Formula; Symmetry; Case; Method; Remark; EA [eV]
AlGaInAs3; P3m1, trigonal; (11-20) face, slab thickness = 4.1 Å; hybrid DFT (HSE06); -; 3.38
ScBiTe3; R3m, rhombohedral; isolated sheet, 1L; DFT (r2SCAN); doubtful; 4.69
ZrSSe; Pmn21, orthorhombic; isolated sheet, 1L; TASK; -; 4.84
ZrP2O6F2; -; isolated sheet; hybrid DFT (HSE06); -; 3.07
molybdenum dioxide; -; (111) slab, ~8 Å thick, outermost O replaced by S; DFT (r2SCAN); doubtful: the cell isn't fully relaxed; 5.14
SnCa2S4; Pbam, orthorhombic; (100) face, slab thickness = 10.6 Å; DFT-PBEsol; -; 4.79
GaScN2; C2/m, monoclinic; (010) face, slab thickness = 4.6 Å; hybrid DFT (HSE06); doubtful: the cell's symmetry or starting geometry may have kept it from a lower structure; 3.66
LuCoO3 perovskite; Pnma; (100) surface, 10.8 Å film; hybrid DFT (HSE06); -; 4.10
MgCdS2; Cm; (010) surface, 6.1 Å film; DFT (LDA); -; 3.62
GaB3N3P; P3m1, trigonal; (11-20) face, slab thickness = 7.2 Å; rev-vdW-DF2; -; 4.10
GaAlAsSb; R3m; (11-20) surface, 4.2 Å film; DFT-PBEsol; -; 3.78
LaFI2; P63/mmc, hexagonal; isolated sheet, 4L; TPSS; -; 3.77
Al2InNAs2; P3m1, trigonal; (11-20) face, slab thickness = 3.9 Å; r2SCAN+rVV10; -; 3.52
Al2Ga3P4Sb; Imm2, orthorhombic; (010) face, slab thickness = 7.9 Å; DFT-PBEsol; -; 4.30
ScAgSe2; P212121; (001) surface, 6.5 Å film; DFT (r2SCAN); -; 4.29
silicon carbide; -; P dopant on a Si site (PSi) in a sheet, 6.25% P-doped; WC; -; 2.90
ZnNa2PH; P21/m, monoclinic; (010) face, slab thickness = 9.9 Å; HSE12; -; 1.90
SnAg2BeSe4; I-4, tetragonal; (100) face, slab thickness = 5.9 Å; N12-SX; -; 5.03
Ga4Se3Te3; Cm, monoclinic; (010) face, slab thickness = 8.1 Å; rMS-RPBEl; -; 3.70
Pt3S2Te4; -; isolated sheet; AM05; -; 4.21
AuKCl2; C2/m, monoclinic; (010) face, slab thickness = 14.8 Å; DFT (LDA); -; 2.58
CaBi2F8; I4/mmm; (101) surface, 10.0 Å film; r2SCAN+SOC; -; 3.69
Be2SrPAs; I4mm, tetragonal; (100) face, slab thickness = 7.4 Å; DFT (r2SCAN); doubtful: the cells may differ in a second way, such as a distortion that only some of them made, so their differences needn't come from the stated change; 3.49
SnPb3Se4; P4/mmm, tetragonal; (110) face, slab thickness = 9.1 Å; DFT-PBEsol; -; 3.82
SrPb2Te3; P-3m1; (11-20) surface, 11.5 Å film; r2SCAN+rVV10; -; 3.43
SnLa2BaO6; P21/c, monoclinic; (001) face, slab thickness = 8.7 Å; DFT (r2SCAN); -; 0.82
cerium disulfide; P4/nmm, tetragonal; (100) face, slab thickness = 8.0 Å; hybrid DFT (HSE06); doubtful: this k-mesh is coarse for a metal; 5.88
RbAlPH; P63mc; (11-20) surface, 7.9 Å film; WC; -; 1.43
MgRb2HF3; -; (100) slab, approximately 10 Å in thickness, {100}-oriented with respect to the parent tetragonal axes; SOGGA; -; 0.81
AuSrAs; P63/mmc, hexagonal; (11-20) face, slab thickness = 8.9 Å; DFT (r2SCAN); -; 3.21
titanium monosulfide; I41md, tetragonal; (100) face, slab thickness = 11.2 Å; HISS; -; 4.09
AcSCl; F-43m; (110) surface, 22.1 Å film; HISS; -; 1.41